{"compound": "polar Pca2₁ ZrO2 with cation-site Y and anion-site H fractions of 6.25% and 3.12% respectively", "system": "stress-free, one quasi-random Zr30Y2O62H2 cell", "method": "r2SCAN+rVV10", "remark": "not checked against measurements", "bulk modulus K (VRH) [GPa]": 206, "polycrystalline shear modulus in the Hill approximation [GPa]": 104}
{"compound": "aminated monoclinic HfO2(001), with 3.8 bridging NH2 and 3.8 bridging OH per nm², then modified (added HF: 5.7 per nm²)", "system": "recoil ejection of F from the surface, kick along the outward normal to the F atom, which has 1 F-Hf bond to the surface and lies 2.32 Å below the highest atom, 1.06 nm² cell at 0 K, one trajectory after a recoil of 8.616 eV", "method": "r2SCAN molecular dynamics", "remark": "the fragment may still share charge with the slab where its flight was stopped", "max. F restoring force [eV/Å]": 2.48, "upward displacement of the F atom at maximum force [angstrom]": 0.54, "polar emission angle as the F comes clear of the surface [deg]": 3, "tangential kinetic energy of the fluorine atom as it breaks free of the surface [eV]": 0.01, "slab kinetic energy as the F atom clears the surface [eV]": 0.55, "max. displacement in the slab as the F gets clear [angstrom]": 0.80}
{"compound": "monoclinic ZrO2", "system": "Ga_Zr-Hf_Zr, charge 0, spin 1/2, about C1 symmetry, nucleus: O with 1 Ga at 1.91 Å and 2 Zr at 2.03 to 2.15 Å, 2.74 Å from the atom with the most spin", "method": "HSE06", "remark": "a lower, rearranged state exists", "p-projected spin magnetization within the atom's PAW sphere [electrons]": 0.016}
{"compound": "a single Ag adatom at a close-packed step of Ir(100)", "method": "transition-state theory on RPBE with r2SCAN+rVV10's prefactor", "remark": "the same calculation in r2SCAN+rVV10 missed its lab check on barriers", "hop frequency per pathway along the bottom of the step at 25 °C [s⁻¹]": 1.7e+08, "hop frequency per pathway along the bottom of the step at 100 °C [s⁻¹]": 1.2e+09, "hop frequency per pathway along the bottom of the step at 250 °C [s⁻¹]": 1.1e+10, "hop frequency per pathway along the bottom of the step at 400 °C [s⁻¹]": 3.9e+10}
{"compound": "single Ge interstitial in H-free a-SiOC containing 9% C", "system": "charge 0, mean over cells", "method": "r²SCAN", "remark": "not checked against measurements; the glass is a bond-switching model", "diffusion barrier for 10 Å of travel starting at the global-minimum site [eV]": 3.19}
{"compound": "SrO-terminated tetragonal SrTiO3(001), hydroxylated and reconstructed, with bridging OH (two Sr each) and lattice OH, and Cl in place of 6.6 OH per nm²", "system": "reaction OH(surface) + HCl(g) → Cl(surface) + H2O(g), 1.21 nm² cell", "method": "r2SCAN+rVV10", "remark": "not checked against measurements; a rebuilt layer, which a real surface needn't reach", "mean reaction energy between zero coverage and this coverage [eV]": -0.70, "avg. reaction energy, initial coverage 5.0 nm⁻², final coverage as stated [eV]": -0.45}
{"compound": "Si DB (SiO2≡Si•) near the SiO2/strained Si0.75Ge0.25(110) interface (Si0.75Ge0.25 lattice-matched to Si)", "system": "1.4 Å into the amorphous SiO2 from interface 1, total charge 0, reaction: Si• + NH3 → Si-NH2 + H", "method": "r²SCAN", "remark": "one path at one site in one model; the bonds that change differ from those named; the released atom ends up bonded, not free; only one step of a longer route, starting from an intermediate; not checked against measurements", "reverse barrier [eV]": 0.59}
{"compound": "amorphous In-Zn-O with In:Zn = 2:1", "system": "O atom (bonded to 3 In and 1 Zn; 3.28 Å from the defect) at an O vacancy holding one H (charge +1; as H on metal; the missing O was bonded to 3 In and 1 Zn; nearest metals Zn at 2.0 Å, In at 2.1 Å, In at 2.2 Å, In at 2.8 Å and In at 3.5 Å)", "method": "HSE06 on r2SCAN geometries", "remark": "such values missed their lab check; a learned potential made the glass", "oxygen-17 quadrupolar coupling C_Q [MHz]": 1.71}